DFT results

According to r²SCAN, an In atom (neighbours O at 2.07, 2.07, 2.07, 2.11 and 2.34 Å; nearest metal Ga at 3.09 Å) in amorphous indium gallium oxide with an atomic In:Ga ratio of 2:1 (melt-quench model no. 6, without defects) (remark: not checked against measurements; a learned potential made the glass) has an In 1s binding energy shift in the initial-state approximation, relative to the In mean in the pristine film of -0.01 eV.